Computed values

crystal, functional, remark, result
Si23.6B11.6O64.7 glass, r2SCAN with HSE06's shift, a learned potential made the glass, theoretical optical gap E_opt from Tauc extrapolation 8.30 eV; RI at 633 nm 1.458
amorphous Al46Ca25Sr22Si7 oxide, r2SCAN with HSE06's shift, a learned potential made the glass, theoretical optical gap E_opt from Tauc extrapolation 5.22 eV; RI at 633 nm 1.688
"gallium-germanium-antimony-selenium glass (13 at.% Ga, 25 at.% Ge, 32 at.% Sb and 30 at.% Se)", r2SCAN with HSE06's shift, "a learned potential made the glass; this method failed a lab check: Tauc gap, between like materials", theoretical optical gap E_opt from Tauc extrapolation 0.380 eV
Ti22.7Bi12.8O64.5 glass, r2SCAN with HSE06's shift, a learned potential made the glass, theoretical optical gap E_opt from Tauc extrapolation 3.54 eV; RI at 633 nm 2.434
amorphous Hf oxynitride with 50% N, r2SCAN with HSE06's shift, a learned potential made the glass, theoretical optical gap E_opt from Tauc extrapolation 3.17 eV; RI at 633 nm 2.496
Hf25Lu16O29.5N29.5 glass, r2SCAN with HSE06's shift, a learned potential made the glass, theoretical optical gap E_opt from Tauc extrapolation 3.15 eV; RI at 633 nm 2.439
amorphous Zr35Hf25La25Ti15 oxide, r2SCAN with HSE06's shift, a learned potential made the glass, theoretical optical gap E_opt from Tauc extrapolation 4.67 eV; RI at 633 nm 2.134
Si24.5B4.5Al2.8Ti2.8O65.5 glass, r2SCAN with HSE06's shift, a learned potential made the glass, theoretical optical gap E_opt from Tauc extrapolation 5.32 eV; RI at 633 nm 1.528